Simulation summary

We ran r2SCAN+rVV10 on the (011) Si2NCl5 surface in P21/c (outermost layer Cl, subsurface Cl, Cl, Cl and Si2Cl) and found that its specific surface energy is 0.08 J/m2.
We ran r2SCAN+U on the (111) surface of Ni2GeO4 in Fd-3m (ending in half a plane of Ni over 4 O) and found that its specific surface energy is 2.13 J/m2.
When the (103) surface of SrRh5As2 in Immm (ending in As over 2 Rh) is calculated with r2SCAN, the specific surface energy is 1.31 J/m2.
When the (40-1) SbTe2Se6 surface in C2/m (outermost layer Se, subsurface Te, Se, Se and Sb) is calculated with r2SCAN+rVV10, the specific surface energy is 0.30 J/m2.
When the (112) BaAl4 surface in I4/mmm (outermost layer Al, subsurface BaAl2) is calculated with r2SCAN, the specific surface energy is 0.78 J/m2.
When the (010) CaMg2Pt surface in Pnma (outermost layer Mg, subsurface CaPt) is calculated with r2SCAN, the specific surface energy is 0.86 J/m2.
We ran r2SCAN+rVV10 on the (100) BaMnS2 surface in Cmcm (outermost layer BaMnS2, subsurface BaMnS2) and found that its specific surface energy is 0.92 J/m2.
When the (11-1) LaCuTeS surface in P21/c (outermost layer Te, subsurface Cu) is calculated with r2SCAN, the specific surface energy is 0.49 J/m2.